1. amorphous SiO2/amorphous InGaZnO4 heterostructure, Ga atom (bonded to 5 O at 1.91 to 1.97 Å; 0.3 Å into the amorphous InGaZnO4 from the interface) in a stack: r2SCAN ΔSCF on HSE06 geometries (remark: atoms' shifts narrowly missed their lab check; one small model of the interface) Ga 2p CLS vs. mean BE inside a-InGaZnO4 0.45 eV
2. wurtzite gallium(III) nitride (P6_3mc, No. 186), defect pair of As incorporated on the N sublattice and O incorporated on the N sublattice, charge +1, atom: Ga with 2 N at 1.91 Å, 1 O at 2.02 Å and 1 As at 2.25 Å, 2.0 Å from the defect: r2SCAN ΔSCF (remark: such values missed their lab check, which had only other elements) ΔBE(Ga 2p) vs. defect-free bulk 0.76 eV, Ga 2p BE shift due to initial-state effects, relative to the perfect lattice 0.93 eV, core-hole screening component of the gallium 2p XPS chemical shift vs. the defect-free crystal -0.17 eV